| crystal | space group | method | result |
|---|---|---|---|
| PuB<sub>2</sub>C | R-3m | r2SCAN | DOS at the Fermi level (SOC included) 0.60 per eV per atom |
| Cu<sub>4</sub>O<sub>9</sub>P<sub>2</sub> | Pnma | r²SCAN+U | net magnetization 0.07 μB per atom |
| Sb2Se | P1 | r²SCAN + SOC | r2SCAN-calculated gap including spin-orbit effects 0.48 eV |
| SrY<sub>3</sub>B<sub>4</sub>O<sub>12</sub> | R32 | r2SCAN | elastic modulus c<sub>11</sub> 205 GPa; elastic modulus c<sub>12</sub> 111 GPa; elastic modulus c<sub>13</sub> 82.4 GPa; elastic modulus c<sub>33</sub> 122 GPa; elastic modulus c<sub>44</sub> 31.8 GPa; elastic modulus c<sub>14</sub> 26.7 GPa |
| C<sub>16</sub>H<sub>12</sub>Cl<sub>2</sub>O<sub>2</sub>S | P-1 | r²SCAN+rVV10 | shortest C–H bond length 1.08 Å; shortest C–O bond length 1.37 Å; C–C nearest-neighbor distance 1.38 Å; shortest O–S bond length 1.49 Å; shortest C–Cl bond length 1.73 Å |
| CuPdBaGe<sub>2</sub> | I-4m2 | r2SCAN | Re ε<sub>r</sub> at 633 nm wavelength -4.8; imaginary part of the dielectric constant at a wavelength of 633 nm 15 |
| Ga<sub>2</sub>Rb<sub>2</sub>As<sub>2</sub>O<sub>7</sub> | P-3m1 | HSE06 | calculated bandgap energy 5.54 eV |
| Rb3Ce2BiSe6 | C2/m | r²SCAN+rVV10 | electron m* (∥ a) 21 m0; b-axis electron effective mass 22 m0 |